First-principles data

Within r²SCAN, TiSi39C40 (space group Pm) is found to have a mean atomic volume of 10 Å3/atom.
Within r2SCAN+rVV10, CuAl2PN4 (space group I-4) is found to have a mean atomic volume of 10 Å3/atom.
TlCuMg24Cd6S32 (space group P-43m) was studied in r2SCANh, where its calculated band gap in the presence of spin-orbit coupling equals 1.26 eV, its volumetric mass density equals 2.87 g/cm^3 and its energy relative to the most stable decomposition products equals 38 meV/atom.
Within the study of adsorption in HSE06+D4 (starting from r2SCAN's structures), the (001) facet of Pt₆Si₂As (space group I4/mmm, #139) is found to have an E_ads(H) from HSE06+D4 of -0.56 eV, an E_ads(S) from HSE06+D4 of -0.50 eV and a HSE06-D4 adsorption energy of H relative to that of S of -0.05 eV.
beta-germanium disulphide was studied in r2SCAN+rVV10, where its shear modulus of elasticity equals 11 GPa and its tensile modulus equals 27 GPa. As measured, GeS2 (amorphous) has a shear modulus of 8.9 GPa and a Young's modulus of 20 GPa.
Within r²SCAN, RbV₄O₁₀ (space group Cmcm, #63) is found to have a volumetric mass density of 3.63 g/cm^3, an energy relative to the most stable decomposition products of 1 meV/atom, a cohesive energy of the solid of 5.74 eV/atom and a DOS(EF) of 0.15 per eV per atom.
ScHf4TaO12 (space group P21) was studied in HSE, where its mean atomic volume equals 11 Å3/atom.
Within r²SCAN, Co47RuSi23B (space group Pm) is found to have a site magnetic moment (max.) of 1.58 μ_B, a saturation magnetisation μ_0M_s of 0.59 T, a spin polarization ratio at the Fermi energy (absolute value) of 22 % and an energy by which FM order is favored over the best competing order of 8 meV per magnetic atom.